Computed values

r2SCAN gives radium azide (No. 12) a volume per atom of 18 Å³/atom.

HSE06 gives PbBaBr4 (No. 150) a calculated E_gap of 3.4 eV.

HSE06 gives PtCs4Cl2 (No. 139) a calculated E_gap of 2.6 eV.

HSEsol gives AuKTe2 (No. 13) a magnetization M of 0.0 μB/atom.

In experiments on MnNiSb (F-43m), the ordered moment is 3.85 μB (half-Heusler, for Mn, spin moment only, XMCD sum rules) and the saturation magnetisation is 0.84 T (cubic, 298 K). r2SCAN gives half-Heusler MnNiSb (F-43m) a largest site-resolved magnetic moment of 3.88 μB, a saturation magnetic polarisation J_s of 0.93 T, a Fermi-level spin polarization magnitude of 56 % and a ferromagnetic stabilization energy relative to the lowest competing magnetic order of 162 meV per magnetic atom.

rev-vdW-DF2 gives Lu4O4TeSe (No. 123) a magnetization M of 0.0 μB/atom.

r2SCAN+rVV10 predicts that SnTl2Sb2Se6 (No. 147) has a magnetization M of 0.0 μB/atom.

HSE06 gives WCa2SrO6 (No. 2) a calculated E_gap of 4.8 eV.

r2SCAN gives iron trialuminide (No. 194) a largest site-resolved magnetic moment of 0.95 μB, a saturation magnetic polarisation J_s of 0.00 T, a Fermi-level spin polarization magnitude of 0.0 % and a ferromagnetic stabilization energy relative to the lowest competing magnetic order of -16 meV per magnetic atom.

r2SCAN gives Mg2SnS4 (Pnma) an E_f of -1.2 eV atom⁻¹.

r2SCAN+rVV10 predicts that Ir3TeBr7 (Cm) has a volume per atom of 26 Å³/atom.

the learned potential PET-MAD, at its own relaxed structure and not DFT's gives Ba4CuO5 (P21/m) a mean atomic volume of the MLFF-optimized structure of 19.37 Å³/atom, a MLIP formation energy (MLIP-relaxed structures) of -2.361 eV atom⁻¹ and a formation energy with respect to competing phases, with relaxations and energies from the same ML interatomic potential of 79 meV per atom.

PBE predicts that ZnRhTi6 (No. 200) has a density of 5.90 g/cm^3, an energy of cohesion of 5.07 eV atom⁻¹ and a DOS at the Fermi level of 1.61 per eV per atom.

HSE06 gives PtKCs (No. 194) a calculated lowest direct bandgap of 2.13 eV.

PBE predicts that Al2Li13Si2 (No. 166) has a magnetization M of 0.0 μB/atom.

HSE06 predicts that PbMgCa (No. 62) has a calculated E_gap of 0.0 eV.

r2SCAN+rVV10 gives β-cuprous bromide (No. 186) a magnetization M of 0.0 μB/atom.

r2SCAN+rVV10 gives Mo2Cu3Cl9 (No. 155) a volume per atom of 25 Å³/atom.

r2SCAN predicts that GaNi3Mg2O8 (No. 12) has a density of 5.00 g/cm^3, an energy of cohesion of 4.87 eV atom⁻¹ and a DOS at the Fermi level of 0.04 per eV per atom.

PBE gives RbLi2BaH5 (P4/mmm) an E_f of -0.4 eV atom⁻¹.

r2SCAN+rVV10 gives BaLaAgTe3 (Cmcm) a density of 6.22 g/cm^3, a signed distance to the hull of all other phases (positive above) of -35 meV per atom and an energy of cohesion of 4.42 eV atom⁻¹.

PBE with spin-orbit coupling, by independent particles and with the shift to HSE06's gap, at 589 nm predicts that NaLuO2 (I41/amd) (gap: HSE06, wavelength: 589, thickness: 500) has an index of refraction at λ = 589 nm with spin–orbit interaction (if hν is below the direct bandgap) of 1.92 and a birefringence at 589 nm (if below the direct band gap, with SOC) of 0.026.

r2SCAN predicts that Al4CoSc2Si2 (No. 139) has a magnetization M of 0.0 μB/atom.

HSE06 predicts that MgK6Si8 (No. 58) has a calculated lowest direct bandgap of 2.01 eV.